Calculated properties

At the vdW-DF-cx level, monoclinic SnTaSbO6 (space group C2, #5) shows an electron effective mass of 0.42 m_e.

At the DFT-HSE06 level, triclinic RbSnInBr5Cl (space group P1, #1) (remark: doubtful: the cells may differ in a second way, such as a distortion that only some of them made, so their differences needn't come from the stated change) shows an electron effective mass of 0.85 m_e.

At the DFT-r2SCAN level, cubic VPtGa (space group F-43m, #216) shows an electron effective mass of 0.24 m_e.

At the TASK level, monoclinic ordered Ga0.25Sc0.25Al0.5N (space group Cm, #8) shows an electron effective mass of 0.56 m_e.

At the LDA (VWN) level, cubic MgTiRhGa (space group F-43m, #216) shows an electron effective mass of 1.56 m_e.

According to PBEsol+U, trigonal MgBeZn4Te6 (space group P3m1, #156) has an electron effective mass of 0.13 m_e.

According to DFT-PBEsol, AlNbO4 (space group F-43m) has an electron effective mass of 2.28 m_e.

At the DFT-PBEsol level, Zn3CdSSe2Te (space group Cm) shows an electron effective mass of 0.09 m_e.

According to DFT-PBEsol, LuScO4 (space group Cm) (remark: doubtful) has an electron effective mass of 4.27 m_e.

At the DFT (LDA) level, monoclinic Rb2Li2GeO4 (space group C2/m, #12) shows an electron effective mass of 0.38 m_e.

At the optB88-vdW level, monoclinic ordered LiGaSe1.5Te0.5 (space group C2, #5) shows an electron effective mass of 0.24 m_e.

At the DFT-PBEsol level, orthorhombic MgZn6O7 (space group Imm2, #44) shows an electron effective mass of 0.17 m_e.

According to DFT-r2SCAN, orthorhombic Ba2PtO4 (space group Cmmm, #65) (remark: doubtful) has an electron effective mass of 2.36 m_e.

At the DFT (LDA) level, monoclinic TiZrSnS6 (space group Cm, #8) shows an electron effective mass of 0.77 m_e.

At the MGGAC level, Al2PSbO8 (space group Cmmm) shows an electron effective mass of 0.38 m_e.

According to r2SCAN+D3(BJ), trigonal Ag3AlGa2S6 (space group P31m, #157) has an electron effective mass of 0.38 m_e.

At the DFT-HSE06 level, tetragonal RbCuS (space group I4/mmm, #139) shows an electron effective mass of 0.52 m_e.

At the DFT-HSE06 level, rhombohedral ordered In0.2Ga0.8P0.2As0.8 (space group R3m, #160) shows an electron effective mass of 0.06 m_e.

At the DFT-PBEsol level, cubic MgScIrGe (space group F-43m, #216) (remark: doubtful) shows an electron effective mass of 0.24 m_e.

According to TM, Mg4ZnO5 (space group Immm) has an electron effective mass of 0.33 m_e.

According to HISS, Mg2SnSiAs4 (space group I-4) has an electron effective mass of 0.20 m_e.

At the DFT (LDA) level, In2AlP2As (space group P3m1) shows an electron effective mass of 0.06 m_e.

At the DFT-PBEsol level, monoclinic Ca3La3As2PS3 (space group Cm, #8) (remark: doubtful) shows an electron effective mass of 0.30 m_e.

According to r2SCAN+D3(BJ)-ATM, monoclinic Rb2PdCdHgCl8 (space group Cm, #8) (remark: doubtful) has an electron effective mass of 2.72 m_e.

At the DFT-r2SCAN level, monoclinic Cs2NaInI4 (space group P2/m, #10) shows an electron effective mass of 0.57 m_e.

At the DFT (LDA) level, Cs2MoF5 (space group P4/mmm) (remark: not the ground state; doubtful) shows an electron effective mass of 1.51 m_e.

At the DFT-PBEsol level, Rb2NbO3F (space group I4mm) (remark: doubtful) shows an electron effective mass of 0.42 m_e.

According to SCAN, LiSr2PO (space group P4/mmm) has an electron effective mass of 0.22 m_e.

According to DFT-r2SCAN, Rb3Cr3Se5S (space group Cm) (remark: doubtful) has an electron effective mass of 0.48 m_e.

At the optB88-vdW level, triclinic ordered AuSI0.25Br0.75 (space group P1, #1) shows an electron effective mass of 0.58 m_e.

According to vdW-DF-C09, tetragonal ordered CdS0.5Se0.25Te0.25 (space group I-42m, #121) has an electron effective mass of 0.08 m_e.

At the DFT-r2SCAN level, monoclinic BiAlS3 (space group P2_1/m, #11) (remark: doubtful) shows an electron effective mass of 0.36 m_e.